Simulation summary

At the r²SCAN+U shifted to the HSE06 gap level, Mn<sub>4</sub>(P<sub>4</sub>O<sub>13</sub>)(PO<sub>4</sub>)(P<sub>2</sub>O<sub>7</sub>) [P-1, triclinic] shows a refractive index at 589 nm (at 11° from b) of 1.87, a refractive index at 589 nm (at 28° from c) of 1.98 and a refractive index at 589 nm (at 19° from a) of 2.06.
At the r²SCAN shifted to the HSE06 gap with spin–orbit coupling level, Sc2Te3 [P21/m] shows a refractive index at 589 nm (perpendicular to the ab plane) of 3.73, a refractive index at 589 nm (along b) of 3.89 and a refractive index at 589 nm (along a) of 3.84.
At the r²SCAN+rVV10 shifted to the HSE06 gap level, C<sub>14</sub>H<sub>8</sub>Cl<sub>4</sub>K<sub>2</sub>O<sub>5</sub> [C2/c, monoclinic] shows a refractive index at 589 nm (along b) of 1.64, a refractive index at 589 nm (perpendicular to the ab plane) of 1.83 and a refractive index at 589 nm (along a) of 1.91.
At the r²SCAN shifted to the HSE06 gap level, Li4ErY3Se8 [R-3m] shows a refractive index at 589 nm (across c) of 2.67 and a refractive index at 589 nm (along c) of 2.53.